Simulation summary

CsI12Pb4Rb3 (space group Pm) was studied in r²SCANh+SOC, where its calculated E_gap equals 2.56 eV. Within r2SCAN, Al4As2InP3 (space group Imm2) (ε_biax = -3.6% in the (001) plane) (remark: without LO-TO splitting) is found to have a highest phonon wavenumber at q = 0 (without LO–TO splitting) of 469 cm-1. Al4CuNiRh6 (space group I4/mmm) (ε_biax = -2.25% in the (100) plane) was studied in PBEsol, where its volume equals 12.5 Å^3/atom. Au2InGaO4 (space group Pnnm) was studied in PBEsol (remark: without LO-TO splitting), where its highest phonon wavenumber at q = 0 (without LO–TO splitting) equals 672 cm-1.